PBEsol run on GaTaC₂ [No. 186] finished: lowest optical phonon at the zone centre (negative if imaginary) = 55.05 cm⁻¹
PET-OMat-S (machine-learned potential) run on ordered Mg₀.₂₅Zn₀.₇₅O [No. 25] finished: lowest optical phonon at the zone centre (negative if imaginary) = 95.92 cm⁻¹
SevenNet-0 (machine-learned potential) run on HfZrRe₂Si₂ [No. 6] finished: lowest optical phonon at the zone centre (negative if imaginary) = 58.86 cm⁻¹
PBE+D3 run on wurtzite GaN [P63mc], +1.5% biaxial strain in the (11-20) plane finished: lowest optical phonon at the zone centre (negative if imaginary) = 125.8 cm⁻¹
PET-OMat-S+D3(BJ) (machine-learned potential) run on zirconium silicon telluride (ZrSiTe) [No. 129], +1% (100) biaxial strain, out-of-plane dimension fixed finished: lowest optical phonon at the zone centre (negative if imaginary) = 96.57 cm⁻¹
SevenNet-l3i5 (machine-learned potential) run on PbGe9 [Imm2] finished: lowest optical phonon at the zone centre (negative if imaginary) = 37.34 cm⁻¹
PBEsol run on hexagonal indium(III) nitride finished: lowest optical phonon at the zone centre (negative if imaginary) = 83.00 cm⁻¹
PET-MAD-S 1.6 (machine-learned potential) run on ZrNbGe4 [F222] finished: lowest optical phonon at the zone centre (negative if imaginary) = 88.65 cm⁻¹
r2SCAN+D3(BJ)-ATM run on CuAlTi₂O₆ [No. 146] finished: lowest optical phonon at the zone centre (negative if imaginary) = 88.32 cm⁻¹
PBE run on InGaAlN₃ [No. 156] finished: lowest optical phonon at the zone centre (negative if imaginary) = 92.62 cm⁻¹
PBE run on InGa3P4 [Amm2], on the lattice of InGa3As4 finished: lowest optical phonon at the zone centre (negative if imaginary) = 67.87 cm⁻¹
PET-OMat-S+D3(BJ) (machine-learned potential) run on Sr₂CP₂Cl₂ [No. 12] finished: lowest optical phonon at the zone centre (negative if imaginary) = 45.39 cm⁻¹
PET-OMAD-S (machine-learned potential) run on Ga7N4P3 [R3m] finished: lowest optical phonon at the zone centre (negative if imaginary) = 46.22 cm⁻¹
r2SCAN run on beta-NaFeO2-type magnesium silicon nitride finished: lowest optical phonon at the zone centre (negative if imaginary) = 223.0 cm⁻¹
SevenNet-0 (machine-learned potential) run on Sr₂BiTaO₆ [No. 148] finished: lowest optical phonon at the zone centre (negative if imaginary) = 56.35 cm⁻¹
MACE-MPA-0 (machine-learned potential) run on Cu₂CdZnO₄ [No. 6] finished: lowest optical phonon at the zone centre (negative if imaginary) = 51.93 cm⁻¹
PBE run on V₂SiN₂S₂ [No. 187] finished: lowest optical phonon at the zone centre (negative if imaginary) = 147.3 cm⁻¹
PET-OMAD-S (machine-learned potential) run on ordered InAs₀.₅P₀.₅ [No. 115] finished: lowest optical phonon at the zone centre (negative if imaginary) = 58.38 cm⁻¹
MACE-MPA-0 (machine-learned potential) run on AgZn₂InSe₄ [No. 8] finished: lowest optical phonon at the zone centre (negative if imaginary) = 28.92 cm⁻¹
PET-OMat-S (machine-learned potential) run on PtIrGeSi [No. 6] finished: lowest optical phonon at the zone centre (negative if imaginary) = 53.63 cm⁻¹
PBE+D3(BJ) run on MoSSe [No. 164], uniaxially strained by +1.5% along [0001] finished: lowest optical phonon at the zone centre (negative if imaginary) = 28.98 cm⁻¹
PBE run on wurtzite indium(III) arsenide [No. 186] finished: lowest optical phonon at the zone centre (negative if imaginary) = 39.75 cm⁻¹
PET-MAD-S 1.6 (machine-learned potential) run on CdZnS2 [P3m1] finished: lowest optical phonon at the zone centre (negative if imaginary) = 52.04 cm⁻¹
MACE-MPA-0 (machine-learned potential) run on molybdenum mononitride (MoN) [No. 194], +2% (0001) biaxial strain, out-of-plane dimension fixed finished: lowest optical phonon at the zone centre (negative if imaginary) = 92.55 cm⁻¹
PBE run on sodium bismuth sulfide (NaBiS₂) [No. 166] finished: lowest optical phonon at the zone centre (negative if imaginary) = 80.91 cm⁻¹
SevenNet-l3i5 (machine-learned potential) run on Ni₇Ru [No. 229] finished: lowest optical phonon at the zone centre (negative if imaginary) = -91.01 cm⁻¹
r2SCAN run on FeSi-type osmium monosilicide finished: lowest optical phonon at the zone centre (negative if imaginary) = 124.9 cm⁻¹
PBE run on HfZrO4 [P-4m2], +1% biaxial strain in the (001) plane finished: lowest optical phonon at the zone centre (negative if imaginary) = -25.60 cm⁻¹, mean electronic relative permittivity = 5.274
PBEsol run on tungsten diselenide (WSe₂), sheet, under an in-plane biaxial strain of -0.5% finished: lowest optical phonon at the zone centre (negative if imaginary) = 175.0 cm⁻¹
PET-OMAD-S (machine-learned potential) run on ordered Hg₀.₅Zn₀.₅Te [No. 160] finished: lowest optical phonon at the zone centre (negative if imaginary) = 24.74 cm⁻¹
EAM (force field) run on Fe₇Ni [No. 12] finished: lowest optical phonon at the zone centre (negative if imaginary) = 101.4 cm⁻¹
r2SCAN run on SrAuAs [No. 194], +1.5% equibiaxial strain in (10-10) finished: lowest optical phonon at the zone centre (negative if imaginary) = 47.67 cm⁻¹